HSE06 predicts that the S-Zr pair (SO–ZrHf) in monoclinic HfO2 (P21/c, No. 14) (remark: S_O–Zr_Hf(+6) has rearranged away from the named sites; S_O–Zr_Hf(+6) may not be converged; shallow levels aren't counted) has a highest stable charge of 6 e. r2SCAN predicts that a (101)-oriented surface of YZn3 (Pnma, No. 62) (outermost layer YZn, subsurface Zn) has a surface energy of 1.4 J/m2. r2SCAN with HSE06 band edges predicts that C on the As site (CAs) in LaZn3As3 (Pnma, No. 62) (4c site (0.41, 0.25, 0.38), most favorable growth conditions for this defect) has a formation energy with Fermi level at valence band top (charge 0) of 2.54 eV and a formation energy with Fermi level at valence band top (charge -1) of 2.55 eV. r2SCAN gives a (10-10)-oriented surface of Sc3Ni2RhSn3 (P-62m, No. 189) (outermost layer a half layer of ScRhSn, subsurface Sn) a surface energy of 1.6 J/m2.